| Formula | System | Functional | Remark | ¹⁷O quadrupole coupling C_Q (eQV_zz/h) [MHz] |
|---|---|---|---|---|
| amorphous InGaZnO₄ (a-InGaZnO₄) | O atom (bonded to 2 In and 1 Ga; 3.69 Å from the defect) at an O vacancy holding one H (charge -1; as H on metal; the missing O was bonded to 2 In, 1 Ga and 1 Zn; nearest metals In at 1.6 Å, In at 2.0 Å, Zn at 2.2 Å, Ga at 3.3 Å and Ga at 3.4 Å) | LAK on r2SCAN geometries | such values missed their lab check; a learned potential made the glass; metals trap two of the electrons, and in HSE06 such forms are almost never as stable as charge +1; the sign means little, as η is near 1 | -3.68 |